First-principles data

BiTeI (P3m1), p-type conduction / r2SCAN + SOC (remark: The undoped crystal's own electrons and holes change the coefficient by 10 μV/K or more up to 10¹⁹ per cm³ at 600 K and up to 10¹⁹ at 900 K, and the second set's often at heavier doping and lower temperature too. Those values, of which some even have their sign reversed, hang on the gap, and on giving electrons and holes the same relaxation time. r2SCAN usually makes a gap too narrow. HSE06 gives these bands a gap of 0.44 eV) / thermoelectric power (TEP) at room temperature with doping of 1e+18 per cubic centimetre 407 μV/K / thermoelectric power (TEP) at room temperature with doping of 1e+19 per cubic centimetre 216 μV/K / thermoelectric power (TEP) at room temperature with doping of 1e+20 per cubic centimetre 90 μV/K / thermoelectric power (TEP) at room temperature with doping of 1e+21 per cubic centimetre 40 μV/K
BaSnGe3O9 (P-6c2), electron carriers / HSE06 + SOC / thermoelectric power (TEP) at room temperature with doping of 1e+18 per cubic centimetre -373 μV/K / thermoelectric power (TEP) at room temperature with doping of 1e+19 per cubic centimetre -185 μV/K / thermoelectric power (TEP) at room temperature with doping of 1e+20 per cubic centimetre -52 μV/K
GeTe (Pnma) / r2SCAN+rVV10 (remark: without LO-TO splitting) / highest-frequency Γ mode without LO–TO splitting 187 cm⁻¹ [experiment: GeTe (rhombohedral, R3m): highest zone-centre phonon = 140 cm⁻¹ (A1 mode, Raman)]
SrGa2Te4 (I422), electron carriers / r2SCAN + SOC (remark: The undoped crystal's own electrons and holes change the coefficient by 10 μV/K or more up to 10¹⁸ per cm³ at 600 K and up to 10¹⁹ at 900 K, and the second set's often at heavier doping and lower temperature too. Those values hang on the gap, and on giving electrons and holes the same relaxation time. r2SCAN usually makes a gap too narrow. HSE06 gives these bands a gap of 0.71 eV) / (PF/τ)_max (300 K) 1.9 ×10¹⁰ W/(m K² s) / (PF/τ)_max (600 K) 5.2 ×10¹⁰ W/(m K² s) / (PF/τ)_max (900 K) 9.2 ×10¹⁰ W/(m K² s)
TbTaO4 (C2/c), at a temperature of 300 K / r2SCAN / lattice thermal conductivity along the a axis 6.6 W/m-K / b-direction phonon thermal conductivity kph 4.4 W/m-K / lattice thermal conductivity along the c axis 6.5 W/m-K
LaEr3S6 (P21/m) / r2SCAN (remark: 4f levels left out) / calculated Eg 1.4 eV
Ca2P2Se6 (R-3), at a temperature of 300 K / r2SCAN+rVV10 / κL along a in a single 100 nm grain 2.3 W/m-K / lattice thermal conductivity along the b axis within a single 100 nm grain 2.3 W/m-K / lattice thermal conductivity along the c axis within a single 100 nm grain 0.46 W/m-K
CuNb13O33 (C2/m), electron carriers / r2SCAN + SOC (remark: The undoped crystal's own electrons and holes change the coefficient by 10 μV/K or more up to 10¹⁸ per cm³ at 900 K, and the second set's often at heavier doping and lower temperature too. Those values hang on the gap, and on giving electrons and holes the same relaxation time. r2SCAN usually makes a gap too narrow. HSE06 gives these bands a gap of 1.96 eV) / thermoelectric power (TEP) at 600 K with doping of 1e+18 per cubic centimetre -573 μV/K / thermoelectric power (TEP) at 600 K with doping of 1e+19 per cubic centimetre -375 μV/K / thermoelectric power (TEP) at 600 K with doping of 1e+20 per cubic centimetre -177 μV/K / thermoelectric power (TEP) at 600 K with doping of 1e+21 per cubic centimetre -50 μV/K
La(CO3)F (P-62m), electron carriers / r2SCAN + SOC (remark: The electrons are so heavy that they may hop rather than move in bands, which the calculation assumes) / thermoelectric power (TEP) at 900 K with doping of 1e+18 per cubic centimetre -910 μV/K / thermoelectric power (TEP) at 900 K with doping of 1e+19 per cubic centimetre -712 μV/K / thermoelectric power (TEP) at 900 K with doping of 1e+20 per cubic centimetre -514 μV/K / thermoelectric power (TEP) at 900 K with doping of 1e+21 per cubic centimetre -315 μV/K
Ag3SbF8 (C222) / r2SCAN+rVV10 (remark: has imaginary modes) / softest phonon mode frequency (negative if unstable) -49 cm⁻¹ / highest phonon frequency ω_max 683 cm⁻¹ / highest longitudinal-optic mode frequency at the Brillouin zone centre 683 cm⁻¹
CoSn(BO3)2 (R-3), at a temperature of 300 K / r2SCAN+U / phononic part of the thermal conductivity 15 W/m-K / monoisotopic lattice thermal conductivity 16 W/m-K / κL at 100 nm grain size 8.8 W/m-K / phonon thermal diffusivity 5.7 mm²/s / CV 2.67 MJ/(m³ K) / heat-capacity-weighted relative anharmonic linewidth (% of phonon frequency) 0.92
BiInO3 (R-3) / r2SCAN / Bi RMS displacement per axis at 298 K 0.089 Å / In RMS displacement per axis at 298 K 0.075 Å / O RMS displacement per axis at 298 K 0.094 Å
benitoite-type TlGe3TaO9 / r2SCAN / vib. free energy (50 K) 70 meV atom⁻¹ / vib. free energy (100 K) 67 meV atom⁻¹ / vib. free energy (200 K) 54 meV atom⁻¹ / vib. free energy (298 K) 33 meV atom⁻¹ / vib. free energy (600 K) -64 meV atom⁻¹ / vib. free energy (1000 K) -248 meV atom⁻¹
MnHf(AsO4)2 (I-4m2), at a temperature of 300 K / r2SCAN+U / median mean free path of heat-carrying phonons 27 nm / median vg of heat-carrying phonons 3.1 km s⁻¹ / median lifetime of heat-carrying phonons 8.7 ps
SrZrSi2O7 (C2), at a temperature of 600 K / r2SCAN / phonon frequency below which 50% of the heat is carried for a grain size of 100 nm 112 cm⁻¹ / phonon frequency below which 90% of the heat is carried for a grain size of 100 nm 476 cm⁻¹
Zn4(P2S6)3 (C2/m) / r2SCAN+rVV10 / Zn RMS displacement per axis at 0 K 0.051 Å / P RMS displacement per axis at 0 K 0.050 Å / S RMS displacement per axis at 0 K 0.059 Å